Calculated properties

| compound | space group | case | functional | remark | result |
|---|---|---|---|---|---|
| Rb + Tl system (two neutral atoms in free space) | - | lowest-lying state found, measured from the free-atom dissociation limit | scalar-relativistic LDA | not checked against measurements; lacks spin-orbit coupling, which matters here | two-body interaction energy at 1.1 Å separation 172.1 eV; two-body interaction energy at 1.2 Å separation 114.2 eV; two-body interaction energy at 1.3 Å separation 77.15 eV; two-body interaction energy at 1.4 Å separation 52.82 eV; two-body interaction energy at 1.5 Å separation 36.52 eV; two-body interaction energy at 1.6 Å separation 25.45 eV |
| gas-phase reaction B(NHMe)3 → BH(NHMe)2 + HN=CH2 | - | - | transition-state theory on r2SCAN-D4//PBE0-D3(BJ) | not checked against measurements | common logarithm of the unimolecular rate coefficient in the high-pressure limit (s⁻¹), 200 °C -21.9; common logarithm of the unimolecular rate coefficient in the high-pressure limit (s⁻¹), 300 °C -15.9; common logarithm of the unimolecular rate coefficient in the high-pressure limit (s⁻¹), 400 °C -11.6 |
| Lu/Ta co-substituted Pca2₁ ZrO$_{2}$ (Lu on 3.12% of cation sites, Ta on 3.12% of cation sites) | - | stress-free boundary conditions, one quasirandom Zr$_{30}$LuTaO$_{64}$ simulation cell, whole-cell polarization switching that swaps polar and spacer layers | r2SCAN | the same calculation in r2SCAN+rVV10 missed its lab check; another path to the same state is lower; real films switch at far lower fields | intrinsic coercive field for forward switching, from the steepest slope of the energy path 12.3 MV/cm; theoretical intrinsic coercivity from the steepest slope of the polarization-reversal path, backward 12.5 MV/cm |
| orthorhombic K | Cmcm, orthorhombic | crystal structure from r²SCAN, cell edges a, b, c in order of increasing length | LAK | in the main functional it relaxed into a higher symmetry | (ρ₀λ)_a, constant mean free path 22.9 ×10⁻¹⁶ Ω m²; ρ₀λ product along b (constant mean free path approximation) 23.0 ×10⁻¹⁶ Ω m²; product of bulk resistivity and electron mean free path for current along c, with constant mean free path 23.1 ×10⁻¹⁶ Ω m²; ρ$_{0λ}$ from the directionally averaged conductivity in the constant-mean-free-path approximation 23.0 ×10⁻¹⁶ Ω m² |
| hydroxylated m-ZrO$_{2}$($\bar{1}$11) slab with 4.5 bridge-bonded OH per nm² of surface | - | surface Zr atom (bonded to 6 O, and to Cl of the adsorbate; 1.6 Å below the adsorbate-free surface's top heavy atom; one of 2 alike) beside reacted Si(nPr)Cl3 (split into C3H7Cl2Si (on O and Zr) and Cl (on Zr)), areal coverage of 0.75 per square nanometer | r2SCAN ΔSCF on r2SCAN+rVV10 geometries | its lab check passed, but had no case like this; other products may be lower; less sure for a transition metal in a compound | E$_{B}$(Zr 3d5/2) − E$_{B}$(substrate Zr 3d5/2) 0.09 eV; Zr 3d5/2 CLS in the initial-state approximation, relative to the substrate peak 0.05 eV; ΔBE_final(Zr 3d5/2) vs. substrate peak 0.04 eV |
| the gas-phase dissociation GeH3(NCO) → GeH2(NCO) + H | - | - | ωB97M-V//ωB97X-D3(BJ) | not checked against measurements | 0 K bond dissociation energy 3.49 eV |
| amorphous Ta2O5 with 4.7 OH per nm² | - | reaction O-H* + O-Hf(NMe2)3* → (O)2Hf(NMe2)2* + HNMe2 (later ligand exchange; following O-H* + Hf(NMe2)4 → O-Hf(NMe2)3* + HNMe2; the grafted Hf is bonded to one O and one OH of the surface), 1.27 nm² cell | r2SCAN+rVV10 | one patch of a glass that a learned potential made | ZPE correction to the activation barrier, measured from the start of the path -0.13 eV |
| free-standing rutile (P42/mnm) TiO$_{2}$(110) slab with 4 cation layers | - | cell: 2×1, cell area: 38 Å², H$_{2}$O uptake: 2 per face per cell | r2SCAN+rVV10 | the same calculation in HSE06 missed its lab check; sensitive to the arrangement of H; the k-mesh can miss a band edge | IP (bulk VBM, average of both sides) 6.18 eV |
| AlN(0001) with a mixed 3:1 NH$_{2}$:NH$_{3}$ termination, one group on every top Al atom | - | Mo(CO)6 adsorbed, 1.00 nm² periodic slab, gas held at 10 Pa | transition-state theory on rev-vdW-DF2//r2SCAN+rVV10 | not checked against measurements; the polar slab has an unscreened field | log10 θ$_{eq}$ of the intact molecule at 250 °C, neglecting reactions -10.1 |
| isolated Mo adatom on a pseudomorphic Rh monolayer on Cu(111) | - | - | RPBE | not checked against measurements; the added element's arrangement is assumed | adatom migration barrier for hopping in the most favourable direction 0.326 eV |
| calcium- and zirconium-codoped wurtzite AlN, with 8.33% and 8.33% of cation sites occupied, respectively | - | (0001) film, +1% epitaxial strain, one Al$_{40}$Ca$_{4}$Zr$_{4}$N$_{48}$ SQS supercell | r2SCAN+rVV10 | not checked against measurements | lattice parameter a 3.239 angstrom; unit-cell parameter c 5.006 angstrom |
| monoclinic Ga$_{9}$Ni$_{13}$ | C2/m, monoclinic | r2SCAN-optimized geometry with lattice parameters b < c < a | r2SCAN | - | ⟨v$_{F}$⟩ 3.35 ×10⁵ m/s |
| organosilicate glass (SiCOH) with 25% of its bridges as Si-CH$_{2}$-Si (Si$_{32}$C$_{16}$O$_{48}$H$_{32}$ model) | - | one NO molecule | transition-state theory on rev-vdW-DF2 on r2SCAN+rVV10 geometries | not checked against measurements; the glass is a bond-switching model; the search can miss sites where the gas takes an electron or reacts; uncertain by an order of magnitude or more; a real film may be far more permeable | log10 of the permeability coefficient in mol/(m·s·Pa) at infinite dilution and 25 °C, median over 5 simulation cells -23.8; log10 of the permeability coefficient in mol/(m·s·Pa) at infinite dilution and 200 °C, median over 5 simulation cells -20.6; log10 of the permeability coefficient in mol/(m·s·Pa) at infinite dilution and 400 °C, median over 5 simulation cells -18.9 |
| the reaction Ru(C6H6)(chd)* → Ru(cyclo[CH2CHCHCHCHCH])(C6H6)* + H* on Ru(0001) precovered with 7.5 NH per nm² | - | 1.59 nm² cell, chd: 1,3-cyclohexadiene | harmonic transition-state theory on rev-vdW-DF2 | this method missed its lab check on clean surfaces' barriers; any barrier to entering the layer is left out; may be too fast, as any rise to the separated fragments isn't counted | log10(s$_{r}$) at 300 °C, with s$_{r}$ the reactive sticking coefficient without blocking by the layer -4.5 |
| Pt(MeCp)(CH3)3 adsorbed on Si-terminated PtSi(011) (axes b < a < c) | - | - | detailed balance with unit sticking on optB88-vdW//rev-vdW-DF2 | the same calculation in rev-vdW-DF2 missed its lab check on binding energies | log10 k$_{des}$ (s⁻¹) at 200 °C 7.0; log10 k$_{des}$ (s⁻¹) at 300 °C 8.9; log10 k$_{des}$ (s⁻¹) at 400 °C 10.2 |
| diamond cubic Si | - | point defect Ru$_\text{i}$, charge -1, spin 1/2, about D2d symmetry, nucleus: Si with 4 Si at 2.35 to 2.36 Å, 5.94 Å from the atom with the most spin, mean of 4 alike | HSE06 | the isotropic part lacks core polarization | ²⁹Si isotropic hf coupling (A$_{xx}$ + A$_{yy}$ + A$_{zz}$)/3 5.74 MHz; anisotropic ²⁹Si hyperfine constant b (A∥ = a + 2b) -0.28 MHz |
| β-Si3N4(0001) with 6.0 NH2 and 6.0 NH per nm² | - | adsorbed product of the step N-H* + Hf(NEtMe)4 → N-Hf(NEtMe)3* + HNEtMe, coverage 0.67 per nm² | r2SCAN on r2SCAN+rVV10 geometries | the product may have lower forms | vacuum level (VL) shift due to the adsorbate, referenced to the adsorbate-free surface 0.52 eV |
| gas-phase reaction Ga(thd)3 → Ga(thd)2 + thd | - | thd: 2,2,6,6-tetramethyl-3,5-heptanedionato | a collision-limit estimate on ωB97M(2)//PBE0-D3(BJ) | not checked against measurements | log10 of the upper-bound first-order rate constant (s⁻¹) in the high-pressure limit at 200 °C -26.7; log10 of the upper-bound first-order rate constant (s⁻¹) in the high-pressure limit at 300 °C -18.1; log10 of the upper-bound first-order rate constant (s⁻¹) in the high-pressure limit at 400 °C -12.0 |
| a 6-atom Re cluster on monolayer WSe2 | - | lowest form found, unreacted with the surface | HSE06+D3(BJ)//r2SCAN+rVV10 | the same calculation in r2SCAN+rVV10 missed its lab check; rests on an intact structure that is metastable against reacting with the surface | energy gain per atom on clustering of isolated adatoms (positive if clustering is favorable) 3.34 eV; fragmentation energy into adsorbed clusters of 4 and 2 atoms 6.31 eV |
| amorphous SiO$_{2}$ at 4.1 OH per nm² with surface O-MoO$_{2}$Br* formed via O-H* + MoO$_{2}$Br$_{2}$ → O-MoO$_{2}$Br* + HBr | - | reaction MoO2Br* + H2 → MoHO2* + HBr, 1.45 nm² periodic slab, gas held at 10 Pa | transition-state theory on HSE06-D3(BJ)//r2SCAN+rVV10 | not checked against measurements; no saddle was found; one patch of a glass that a learned potential made; the reference surface relaxed to a lower form; the slab has a lower form | log10 of the reactive uptake coefficient at 250 °C -12.6 |
| monoclinic ordered Hf$_{0.5}$Zr$_{0.5}$O$_{2}$ | Pc, monoclinic | point defect Vac$_\text{Hf}$, chemically ordered alloy, most stable configuration at every charge state | HSE06 | not checked against measurements | Ω$_{rel}$ for q = -2 with E$_{F}$ at the valence-band maximum 5.6 Å³; Ω$_{rel}$ for q = -2 with E$_{F}$ at the conduction-band minimum 2.1 Å³; dE_f/dε_∥ ((001) biaxial strain, tension positive, charge state -2, E$_{F}$ = E$_{VBM}$) 13 meV/%; ∂E$_{form}$/∂ε for [100] uniaxial loading with free lateral relaxation, tensile strain positive, charge -2, Fermi energy at the VBM 84 meV/% |
| [Cd(HO$_{2}$)$_{3}$(H$_{2}$O)$_{2}$]⁻ in aqueous solution | - | trigonal bipyramidal, singlet, ligand bound by 3 O, protonated at O ×3; ligand, in any protonation state: peroxide | B3LYP-D4/C-PCM with 12 explicit outer waters | - | mean coordination bond length ⟨Cd–O_lig⟩ 2.240 angstrom; mean bond length ⟨Cd–O$_{w}$⟩ 2.407 angstrom; n$_{HB}$ donated to outer-shell waters 4; hydrogen-bond number N$_{HB}$ (donor: outer waters, acceptor: solute) 8 |
| amorphous InGaZnO4 with 6.9 OH per nm² | - | surface O atom (bonded to H and In, and to Zr of the adsorbate; donating an H bond to O; level with the adsorbate-free surface's top heavy atom) beside the adsorbed product of the step O-ZrCl3* + H2O → O-ZrCl2(OH)* + HCl (earlier: ZrCl4 binds at O-H and loses Cl as HCl), coverage 0.86 per nm² | PBEsol ΔSCF on r2SCAN+rVV10 geometries | its lab check passed, but had no case like this; one small patch, and a learned potential made the glass; the surface is metastable, as it has a lower form; the product may have lower forms | O 1s binding energy (referenced to the vacuum level of the adsorbate-free surface, calibrated to one measured line) 535.38 eV; E$_{B}$(O 1s) − E$_{B}$(substrate O 1s) 0.74 eV |
| an adatom of Pd on free-standing monolayer 1T-HfS2 | - | - | rev-vdW-DF2 | - | favored charge state with the Fermi energy at the gap centre 0.00 e |
| gas-phase reaction Ir(allyl)(CO)2 + NH3 → Ir(NH2)(CO)2 + propene | - | - | transition-state theory on CCSD(T)//PBE0-D3(BJ) | not checked against measurements; the saddle lies below the separated products; the barrier from the reactants' complex may be much higher | log10 k$_{eff}$ (s⁻¹) per molecule at 100 Pa co-reactant pressure and 200 °C -4.9; log10 k$_{eff}$ (s⁻¹) per molecule at 100 Pa co-reactant pressure and 300 °C -3.6; log10 k$_{eff}$ (s⁻¹) per molecule at 100 Pa co-reactant pressure and 400 °C -2.7 |
| WSSe/WSSe bilayer (AbA BcB, bottom layer S-W-Se, top layer Se-W-S, both read upward) | - | stacking listed bottom to top, anions in uppercase, symmetric dual-gate doping, electronic temperature 300 K, fixed atomic positions, step = top minus bottom vacuum potential, both extrapolated to the midplane between the outermost atoms | rev-vdW-DF2 with spin-orbit coupling | the same calculation in r2SCAN+rVV10 missed its lab check | electrostatic potential step at p = 3×10¹³ cm⁻² -7.3 mV; electrostatic potential step at p = 1×10¹³ cm⁻² -16.0 mV; electrostatic potential step at p = 0.3×10¹³ cm⁻² -26.9 mV; electrostatic potential step Δφ in the undoped limit -38.9 mV; electrostatic potential jump at a sheet electron density of 0.3×10¹³ cm⁻² -35.0 mV; electrostatic potential jump at a sheet electron density of 1×10¹³ cm⁻² -27.0 mV |
| Si(CH$_{3}$)$_{3}$(N(CH$_{3}$)$_{2}$) + Si$_{2}$H$_{6}$ → SiH(CH$_{3}$)$_{2}$(N(CH$_{3}$)$_{2}$) + CH$_{3}$SiH$_{2}$SiH$_{3}$ (gas phase, ligand exchange) | - | - | ωB97X-D3(BJ) | - | activation entropy at 298 K and 1 bar relative to the separated reactants on the singlet surface -191.2 J/(mol K); zero-point energy correction to the activation enthalpy from separated reactants (singlet pathway) 11.1 kJ mol⁻¹ |
| gaseous CF3CFCF | - | - | ωB97M-V//ωB97X-D3(BJ) | not checked against measurements | adiabatic electron affinity 2.86 eV |
| rutile SnO2 | P42/mnm | Au on Sn's site, charge +1, no free-carrier scattering, 1e20 defects/cm³, averaged over directions | HSE06 (partly with r2SCAN force constants) + T-matrix and Boltzmann transport | the same calculation in r2SCAN missed its lab check on dopants that give free carriers | lattice thermal conductivity κ$_{L}$ at 300 K in the mass-only approximation for defect scattering 41.1 W/m-K |
| zinc-blende-type AlN alloyed with Mg and Hf at cation fractions of 16.7% and 16.7%, respectively | - | zero pressure, one Al$_{32}$Mg$_{8}$Hf$_{8}$N$_{48}$ SQS | LDA | the same calculation in HSE06 missed its lab check | theoretical E$_{g}$ (counting any defect levels) 2.11 eV |
| XeF$_{2}$-adsorbed hydroxylated m-HfO$_{2}$ ($\bar{1}$11) surface, 2.3 bridging and 2.3 terminal OH groups/nm² | - | undissociated, 0.76 molecules/nm² | r2SCAN+rVV10 | at best metastable, as a reacted form is lower in r2SCAN+rVV10 | distortion energy of the surface on adsorption 0.13 eV; adsorbate preparation energy 0.07 eV; adsorbate-slab interaction energy, excluding deformation energies -1.25 eV; change in nonlocal dispersion energy on adsorption -0.28 eV; change in zero-point vibrational energy on adsorption 0.02 eV; maximum harmonic frequency of the adsorbate 546 cm-1 |
| CH$_{3}$C(CH$_{2}$)NC(CH$_{3}$)NCCH$_{3}$ on Ni-terminated δ-Ni$_{2}$Si(100), axes b < a < c | - | - | rev-vdW-DF2 | - | Bader net charge Q$_{ads}$ -0.77 e; change in work function due to adsorption of one adsorbate per 1.05 nm² -1.56 eV; maximum harmonic vibrational wavenumber of the adsorbate 3107 cm-1 |